Simulation summary

Ca4Mg3In (space group R-3m) by r²SCAN → r2SCAN resistivity of a square wire of width 8 nm at 300 K, including any spin-orbit correction 36.1 μΩ-cm, r2SCAN Drude scattering time τ of electrons at 300 K, including any SOC correction 11.5 fs, phonon-limited electrical resistivity at 77 K from the Ziman formula 3.43 μΩ-cm, plasma energy ħω_p calculated with r2SCAN, including any SOC shift 4.79 eV, r2SCAN phonon-limited temperature coefficient of resistivity α at 300 K with any correction for spin-orbit coupling 0.353 % per K, ρ_max/ρ_min over directions (r2SCAN, SOC-corrected where applicable) 1.05
orthorhombic SrPdCu (space group Pnma, orthorhombic), spin-orbit: if heavy by r²SCAN → r2SCAN resistivity of a square wire of width 8 nm at 300 K, including any spin-orbit correction 26.8 μΩ-cm
Sc4Se3S2 (space group C2/m) by r²SCAN → r2SCAN resistivity of a square wire of width 8 nm at 300 K, including any spin-orbit correction 71.1 μΩ-cm, r2SCAN Drude scattering time τ of electrons at 300 K, including any SOC correction 9.4 fs, phonon-limited resistivity at 77 K from the Ziman formula (r2SCAN, including any spin-orbit correction) 7.16 μΩ-cm, ħω_p (r²SCAN) 3.17 eV, r2SCAN phonon-limited temperature coefficient of resistivity α at 300 K with any correction for spin-orbit coupling 0.371 % per K, ρ_max/ρ_min over directions (r2SCAN, SOC-corrected where applicable) 1.32
hexagonal TmNi6Si4 (space group P-6m2, hexagonal) by r²SCAN → r2SCAN resistivity of a square wire of width 8 nm at 300 K, including any spin-orbit correction 26.3 μΩ-cm, r2SCAN Drude scattering time τ of electrons at 300 K, including any SOC correction 16.2 fs, phonon-limited resistivity at 77 K from the Ziman formula (r2SCAN, including any spin-orbit correction) 3.01 μΩ-cm, plasma energy ħω_p calculated with r2SCAN, including any SOC shift 3.47 eV, r2SCAN phonon-limited temperature coefficient of resistivity α at 300 K with any correction for spin-orbit coupling 0.389 % per K, ρ_max/ρ_min over directions (r2SCAN, SOC-corrected where applicable) 1.76
Rb2AuCd (space group R3m) by the Boltzmann equation for a metal (on r²SCAN's electron-phonon coupling, with PBEsol's spin-orbit correction) → r2SCAN resistivity of a square wire of width 8 nm at 300 K, including any spin-orbit correction 38.3 μΩ-cm, electron mean free time in the Drude model at 300 K 16.1 fs, ρ_max/ρ_min over directions (r2SCAN, SOC-corrected where applicable) 1.90, phonon-limited resistivity at 300 K along the most conductive direction (r2SCAN, with any spin-orbit correction) 18.02 μΩ-cm
rhombohedral LaTiN2 (space group R-3m, rhombohedral), spin-orbit: if heavy by r²SCAN → r2SCAN resistivity of a square wire of width 8 nm at 300 K, including any spin-orbit correction 45.6 μΩ-cm
monoclinic Sc8As4S3 (space group C2/m, monoclinic) by r²SCAN → r2SCAN resistivity of a square wire of width 8 nm at 300 K, including any spin-orbit correction 66.6 μΩ-cm, r2SCAN Drude scattering time τ of electrons at 300 K, including any SOC correction 12.5 fs, phonon-limited resistivity at 77 K from the Ziman formula (r2SCAN, including any spin-orbit correction) 4.98 μΩ-cm, ħω_p (r²SCAN) 2.95 eV, r2SCAN phonon-limited temperature coefficient of resistivity α at 300 K with any correction for spin-orbit coupling 0.384 % per K, ρ_max/ρ_min over directions (r2SCAN, SOC-corrected where applicable) 1.10
CsCl-type ZrZn by r²SCAN → r2SCAN resistivity of a square wire of width 8 nm at 300 K, including any spin-orbit correction 93.5 μΩ-cm, r2SCAN Drude scattering time τ of electrons at 300 K, including any SOC correction 49.3 fs, phonon-limited resistivity at 77 K from the Ziman formula (r2SCAN, including any spin-orbit correction) 5.11 μΩ-cm, plasma energy ħω_p calculated with r2SCAN, including any SOC shift 1.87 eV, r2SCAN phonon-limited temperature coefficient of resistivity α at 300 K with any correction for spin-orbit coupling 0.353 % per K, ρ_max/ρ_min over directions (r2SCAN, SOC-corrected where applicable) 1.00
trigonal CoCu3Al6 (space group P3m1, trigonal) by r²SCAN → r2SCAN resistivity of a square wire of width 8 nm at 300 K, including any spin-orbit correction 18.9 μΩ-cm, r2SCAN Drude scattering time τ of electrons at 300 K, including any SOC correction 31.7 fs, phonon-limited resistivity at 77 K from the Ziman formula (r2SCAN, including any spin-orbit correction) 0.60 μΩ-cm, plasma energy ħω_p calculated with r2SCAN, including any SOC shift 4.90 eV, temperature coefficient of the phonon-limited resistivity at 300 K 0.404 % per K, ρ_max/ρ_min over directions (r2SCAN, SOC-corrected where applicable) 3.96
orthorhombic Sc3ZrN4 (space group Cmmm, orthorhombic) by r²SCAN → r2SCAN resistivity of a square wire of width 8 nm at 300 K, including any spin-orbit correction 25.9 μΩ-cm, r2SCAN Drude scattering time τ of electrons at 300 K, including any SOC correction 17.1 fs, phonon-limited resistivity at 77 K from the Ziman formula (r2SCAN, including any spin-orbit correction) 0.39 μΩ-cm, plasma energy ħω_p calculated with r2SCAN, including any SOC shift 5.07 eV, r2SCAN phonon-limited temperature coefficient of resistivity α at 300 K with any correction for spin-orbit coupling 0.524 % per K, maximum-to-minimum directional resistivity ratio 1.01
tetragonal In4AsSe3 (space group I4/mmm, tetragonal) by r²SCAN → r2SCAN resistivity of a square wire of width 8 nm at 300 K, including any spin-orbit correction 35.8 μΩ-cm, r2SCAN Drude scattering time τ of electrons at 300 K, including any SOC correction 5.0 fs, phonon-limited resistivity at 77 K from the Ziman formula (r2SCAN, including any spin-orbit correction) 5.17 μΩ-cm, plasma energy ħω_p calculated with r2SCAN, including any SOC shift 6.20 eV, r2SCAN phonon-limited temperature coefficient of resistivity α at 300 K with any correction for spin-orbit coupling 0.345 % per K, maximum-to-minimum directional resistivity ratio 1.15
tetragonal Ba4LaO5 (space group I4, tetragonal) by r²SCAN → r2SCAN resistivity of a square wire of width 8 nm at 300 K, including any spin-orbit correction 73.2 μΩ-cm, r2SCAN Drude scattering time τ of electrons at 300 K, including any SOC correction 12.5 fs, phonon-limited resistivity at 77 K from the Ziman formula (r2SCAN, including any spin-orbit correction) 6.20 μΩ-cm, plasma energy ħω_p calculated with r2SCAN, including any SOC shift 2.82 eV, r2SCAN phonon-limited temperature coefficient of resistivity α at 300 K with any correction for spin-orbit coupling 0.384 % per K, maximum-to-minimum directional resistivity ratio 1.23
SrPd5Ge2 (space group Immm) by r²SCAN → r2SCAN resistivity of a square wire of width 8 nm at 300 K, including any spin-orbit correction 20.0 μΩ-cm, r2SCAN Drude scattering time τ of electrons at 300 K, including any SOC correction 12.5 fs, phonon-limited resistivity at 77 K from the Ziman formula (r2SCAN, including any spin-orbit correction) 4.48 μΩ-cm, plasma energy ħω_p calculated with r2SCAN, including any SOC shift 4.13 eV, r2SCAN phonon-limited temperature coefficient of resistivity α at 300 K with any correction for spin-orbit coupling 0.349 % per K, ρ_max/ρ_min over directions (r2SCAN, SOC-corrected where applicable) 3.16
PrPd4Ag (space group P4/mmm), spin-orbit: if heavy by r²SCAN → r2SCAN resistivity of a square wire of width 8 nm at 300 K, including any spin-orbit correction 35.1 μΩ-cm
tetragonal ScMg8 (space group I4/mmm, tetragonal) by r²SCAN → r2SCAN resistivity of a square wire of width 8 nm at 300 K, including any spin-orbit correction 24.1 μΩ-cm, r2SCAN Drude scattering time τ of electrons at 300 K, including any SOC correction 18.3 fs, phonon-limited resistivity at 77 K from the Ziman formula (r2SCAN, including any spin-orbit correction) 1.56 μΩ-cm, plasma energy ħω_p calculated with r2SCAN, including any SOC shift 4.87 eV, r2SCAN phonon-limited temperature coefficient of resistivity α at 300 K with any correction for spin-orbit coupling 0.371 % per K, maximum-to-minimum directional resistivity ratio 1.39
rammelsbergite (NiAs2) (space group Pnnm) by r²SCAN → r2SCAN resistivity of a square wire of width 8 nm at 300 K, including any spin-orbit correction 27.7 μΩ-cm, r2SCAN Drude scattering time τ of electrons at 300 K, including any SOC correction 18.0 fs, phonon-limited resistivity at 77 K from the Ziman formula (r2SCAN, including any spin-orbit correction) 2.12 μΩ-cm, plasma energy ħω_p calculated with r2SCAN, including any SOC shift 4.12 eV, r2SCAN phonon-limited temperature coefficient of resistivity α at 300 K with any correction for spin-orbit coupling 0.375 % per K, ρ_max/ρ_min over directions (r2SCAN, SOC-corrected where applicable) 1.28
trigonal Dy2Rh3In (space group P-3m1, trigonal) by r²SCAN → r2SCAN resistivity of a square wire of width 8 nm at 300 K, including any spin-orbit correction 48.5 μΩ-cm, r2SCAN Drude scattering time τ of electrons at 300 K, including any SOC correction 28.4 fs, phonon-limited resistivity at 77 K from the Ziman formula (r2SCAN, including any spin-orbit correction) 3.26 μΩ-cm, plasma energy ħω_p calculated with r2SCAN, including any SOC shift 3.19 eV, r2SCAN phonon-limited temperature coefficient of resistivity α at 300 K with any correction for spin-orbit coupling 0.348 % per K, maximum-to-minimum directional resistivity ratio 1.00
orthorhombic Tm2CdIn5 (space group Pbam, orthorhombic) by r²SCAN → r2SCAN resistivity of a square wire of width 8 nm at 300 K, including any spin-orbit correction 32.0 μΩ-cm, r2SCAN Drude scattering time τ of electrons at 300 K, including any SOC correction 12.4 fs, phonon-limited resistivity at 77 K from the Ziman formula (r2SCAN, including any spin-orbit correction) 2.97 μΩ-cm, plasma energy ħω_p calculated with r2SCAN, including any SOC shift 5.21 eV, r2SCAN phonon-limited temperature coefficient of resistivity α at 300 K with any correction for spin-orbit coupling 0.345 % per K, ρ_max/ρ_min over directions (r2SCAN, SOC-corrected where applicable) 1.16
inverse perovskite Ti3InC by r²SCAN → r2SCAN resistivity of a square wire of width 8 nm at 300 K, including any spin-orbit correction 65.6 μΩ-cm, r2SCAN Drude scattering time τ of electrons at 300 K, including any SOC correction 13.6 fs, phonon-limited resistivity at 77 K from the Ziman formula (r2SCAN, including any spin-orbit correction) 5.24 μΩ-cm, plasma energy ħω_p calculated with r2SCAN, including any SOC shift 2.88 eV, r2SCAN phonon-limited temperature coefficient of resistivity α at 300 K with any correction for spin-orbit coupling 0.389 % per K, maximum-to-minimum directional resistivity ratio 1.00
rhombohedral Li5MgIn2 (space group R-3m, rhombohedral), spin-orbit: if heavy by r²SCAN → r2SCAN resistivity of a square wire of width 8 nm at 300 K, including any spin-orbit correction 23.2 μΩ-cm
orthorhombic NbRhSi (space group Pnma, orthorhombic) by r²SCAN → r2SCAN resistivity of a square wire of width 8 nm at 300 K, including any spin-orbit correction 94.6 μΩ-cm, electron mean free time in the Drude model at 300 K 30.48 fs, phonon-limited resistivity at 77 K from the Ziman formula (r2SCAN, including any spin-orbit correction) 6.17 μΩ-cm, ħω_p (r²SCAN) 1.76 eV, r2SCAN phonon-limited temperature coefficient of resistivity α at 300 K with any correction for spin-orbit coupling 0.384 % per K, ρ_max/ρ_min over directions (r2SCAN, SOC-corrected where applicable) 1.40
cubic LaRhSi (space group P2_13, cubic) by r²SCAN → r2SCAN resistivity of a square wire of width 8 nm at 300 K, including any spin-orbit correction 114.4 μΩ-cm, r2SCAN Drude scattering time τ of electrons at 300 K, including any SOC correction 13.4 fs, phonon-limited resistivity at 77 K from the Ziman formula (r2SCAN, including any spin-orbit correction) 13.59 μΩ-cm, plasma energy ħω_p calculated with r2SCAN, including any SOC shift 2.23 eV, temperature coefficient of the phonon-limited resistivity at 300 K 0.357 % per K, ρ_max/ρ_min over directions (r2SCAN, SOC-corrected where applicable) 1.00
In (space group I4/mmm) by r²SCAN → r2SCAN resistivity of a square wire of width 8 nm at 300 K, including any spin-orbit correction 18.0 μΩ-cm, r2SCAN Drude scattering time τ of electrons at 300 K, including any SOC correction 4.3 fs, phonon-limited resistivity at 77 K from the Ziman formula (r2SCAN, including any spin-orbit correction) 2.43 μΩ-cm, plasma energy ħω_p calculated with r2SCAN, including any SOC shift 10.62 eV, r2SCAN phonon-limited temperature coefficient of resistivity α at 300 K with any correction for spin-orbit coupling 0.337 % per K, ρ_max/ρ_min over directions (r2SCAN, SOC-corrected where applicable) 1.02
NbAs (space group Pnma) by r²SCAN → r2SCAN resistivity of a square wire of width 8 nm at 300 K, including any spin-orbit correction 66.3 μΩ-cm, electron mean free time in the Drude model at 300 K 10.5 fs, phonon-limited resistivity at 77 K from the Ziman formula (r2SCAN, including any spin-orbit correction) 8.40 μΩ-cm, ħω_p (r²SCAN) 2.88 eV, r2SCAN phonon-limited temperature coefficient of resistivity α at 300 K with any correction for spin-orbit coupling 0.366 % per K, ρ_max/ρ_min over directions (r2SCAN, SOC-corrected where applicable) 1.60